{"compound": "amorphous In₂O₃", "system": "In atom (with a share of the trapped electrons; neighbours O at 2.12, 2.13 and 2.14 Å; nearest metal In at 2.88 Å; 1.76 Å from the defect) at an O vacancy (charge 0; the missing O was bonded to 3 In; nearest metals In at 1.8 Å, In at 2.0 Å, In at 2.6 Å, In at 3.5 Å and In at 3.8 Å)", "method": "HSE06 ΔSCF on r2SCAN geometries", "remark": "not checked against measurements; a learned potential made the glass; the structure isn't a minimum in HSE06", "indium 3d core-level binding energy minus its mean value in the film without defects [eV]": -0.20}
{"compound": "a-In-Ga-O (cation ratio In:Ga = 2:1)", "system": "In atom (with a share of the trapped electrons; neighbours O at 2.17, 2.21, 2.23, 2.34 and 2.37 Å; nearest metal Ga at 3.08 Å; 1.86 Å from the defect) at an O vacancy (charge 0; the missing O was bonded to 2 In and 1 Ga; nearest metals Ga at 1.5 Å, In at 1.9 Å, In at 2.4 Å, In at 3.2 Å and Ga at 3.3 Å)", "method": "HSE06 ΔSCF on r2SCAN geometries", "remark": "not checked against measurements; a learned potential made the glass", "indium 3d core-level binding energy minus its mean value in the film without defects [eV]": -0.55}
{"compound": "amorphous HfO2 on amorphous In3GaZn2O8", "system": "In atom (bonded to 5 O at 2.11 to 2.25 Å; 2.4 Å from the defect's centre; 0.1 Å into the amorphous In3GaZn2O8 from the interface) at an O vacancy (charge +2; 0.7 Å into the amorphous In3GaZn2O8 from the interface) in a stack", "method": "PBEsol ΔSCF on HSE06 geometries", "remark": "atoms' shifts narrowly missed their lab check; one small model of the interface; not converged with the cell's size", "ΔEB(In 3d) relative to the same atom in the defect-free system [eV]": 0.55, "initial-state term of ΔEB(In 3d) relative to the same atom in the defect-free model [eV]": 0.59}
{"compound": "amorphous In-Ga oxide (In:Ga = 3:1)", "system": "In atom (with a share of the trapped electrons; neighbours O at 2.10, 2.25, 2.26 and 2.44 Å; nearest metal In at 3.04 Å; 1.68 Å from the defect) at an O vacancy (charge 0; the missing O was bonded to 4 In; nearest metals In at 1.7 Å, In at 2.3 Å, In at 2.6 Å, In at 2.7 Å and Ga at 2.9 Å)", "method": "LAK ΔSCF on r2SCAN geometries", "remark": "not checked against measurements; a learned potential made the glass; it may ionize in a larger cell", "indium 3d core-level binding energy minus its mean value in the film without defects [eV]": -0.62}
{"compound": "a-InGaZnO₄ (cooling rate 3 K/ps)", "system": "nearest metal to an H on metal at interstitial H (charge -1)", "method": "LAK ΔSCF on r2SCAN geometries", "remark": "not checked against measurements; a learned potential made the glass; without the cell's charged background, about 0.2 eV higher per unit of positive charge; most sites include a lasting rearrangement of the glass; most sites probably have a lower form", "mean In 3d core-level binding-energy shift over 8 In sites (relative to the In mean in the defect-free film) [eV]": -0.12, "In 3d CLS (min. of 8 In sites, site BE minus average In BE in the defect-free film) [eV]": -0.38, "In 3d chemical shift with respect to the average In 3d binding energy in the defect-free film, highest of 8 sites where that atom is indium [eV]": 0.54, "mean In 3d binding-energy shift of the 3 sites coordinated by 4 O and 1 H, referenced to the mean for In in the defect-free film [eV]": -0.21, "mean In 3d binding-energy shift of the 4 sites coordinated by 5 O and 1 H, referenced to the mean for In in the defect-free film [eV]": -0.21}
{"compound": "a-In-Ga-O (cation ratio In:Ga = 1:1)", "system": "In atom (neighbours O at 2.09, 2.10, 2.13, 2.14, 2.26 and 2.28 Å; nearest metal Ga at 2.99 Å), quenched structure 5, no defects", "method": "r2SCAN ΔSCF", "remark": "not checked against measurements; a learned potential made the glass", "indium 3d core-level binding energy minus its mean value in the film without defects [eV]": -0.74}
{"compound": "amorphous In-Ga-Zn-O (In:Ga:Zn = 2:1:2)", "system": "In atom (with a share of the trapped electrons; neighbours O at 2.28, 2.29, 2.34 and 2.42 Å; H at 2.30 Å; nearest metal Zn at 2.81 Å; 1.68 Å from the defect) at an O vacancy with one H 2.1 Å away (charge -1; as H on metal; the missing O was bonded to 3 In and 1 Zn; the metals nearest to the vacant site are Zn at 1.7 Å, In at 1.7 Å, In at 2.1 Å, In at 2.6 Å and Zn at 3.6 Å)", "method": "LAK ΔSCF on r2SCAN geometries", "remark": "not checked against measurements; a learned potential made the glass; it may ionize in a larger cell; metals trap two of the electrons, and in HSE06 such forms are almost never as stable as charge +1; without the cell's charged background, about 0.2 eV higher per unit of positive charge", "indium 3d core-level binding energy minus its mean value in the film without defects [eV]": -0.12}
{"compound": "zinc-blende InP", "space_group": "F-43m", "system": "Be on In's site next to P on In's site, charge +1, atom: In with 4 P at 2.54 to 2.68 Å, 4.2 Å from the defect", "method": "r2SCAN ΔSCF", "remark": "such values missed their lab check, which had only other elements; one k-point can split like atoms by about 0.3 eV", "ΔEB(In 3d) relative to the perfect crystal [eV]": 0.40, "In 3d BE shift due to initial-state effects, relative to the perfect lattice [eV]": 0.42, "final-state term of the In 3d CLS (referenced to the defect-free bulk) [eV]": -0.02}
{"compound": "amorphous In-Ga-Zn-O (In:Ga:Zn = 4:1:1)", "system": "In atom (with a share of the trapped electrons; neighbours O at 2.15, 2.20, 2.25 and 2.29 Å; nearest metal In at 2.90 Å; 2.04 Å from the defect) at an O vacancy holding one H (charge -1; as H on metal; the missing O was bonded to 4 In; nearest metals In at 1.6 Å, In at 2.0 Å, In at 2.3 Å, In at 2.7 Å and In at 3.8 Å)", "method": "LAK ΔSCF on r2SCAN geometries", "remark": "not checked against measurements; a learned potential made the glass; it may ionize in a larger cell; metals trap two of the electrons, and in HSE06 such forms are almost never as stable as charge +1; without the cell's charged background, about 0.2 eV higher per unit of positive charge", "indium 3d core-level binding energy minus its mean value in the film without defects [eV]": -0.23}
{"compound": "all-amorphous HfO₂-on-In₂O₃ stack", "system": "In atom (bonded to 4 O at 2.06 to 2.17 Å; 2.6 Å from the defect's centre; 3.0 Å into the amorphous In2O3 from the interface) at an O vacancy with 2 N in place of 2 O beside it (charge +2; 0.6 Å into the amorphous In2O3 from the interface) in a stack", "method": "HSE06 ΔSCF", "remark": "atoms' shifts narrowly missed their lab check; one small model of the interface; includes a wider rearrangement of the stack", "ΔEB(In 3d) relative to the same atom in the defect-free system [eV]": 0.79}
{"compound": "amorphous In-Ga-Zn oxide (In:Ga:Zn = 2:3:1)", "system": "In atom (neighbours O at 2.12, 2.14, 2.15, 2.19, 2.29 and 2.45 Å; nearest metal Ga at 3.16 Å; 2.88 Å from the defect) at interstitial H (charge +1; as a hydroxyl; nearest metals Ga at 2.5 Å, Zn at 2.6 Å, Zn at 2.8 Å, In at 2.9 Å and In at 2.9 Å)", "method": "r2SCAN ΔSCF", "remark": "not checked against measurements; a learned potential made the glass; without the cell's charged background, about 0.2 eV higher per unit of positive charge", "indium 3d core-level binding energy minus its mean value in the film without defects [eV]": 0.31}
{"compound": "a-In-Zn-O (cation ratio In:Zn = 1:1)", "system": "In atom (with a share of the trapped electrons; neighbours O at 2.15, 2.28, 2.28 and 2.30 Å; nearest metal In at 2.96 Å; 5.11 Å from the defect) at interstitial H (charge -1; as a hydroxyl; nearest metals Zn at 2.6 Å, Zn at 2.6 Å, In at 2.7 Å, In at 2.7 Å and Zn at 3.0 Å)", "method": "LAK ΔSCF on r2SCAN geometries", "remark": "not checked against measurements; a learned potential made the glass; it may ionize in a larger cell; metals trap two of the electrons, and in HSE06 such forms are almost never as stable as charge +1; includes a lasting rearrangement of the glass; without the cell's charged background, about 0.2 eV higher per unit of positive charge", "indium 3d core-level binding energy minus its mean value in the film without defects [eV]": 0.04}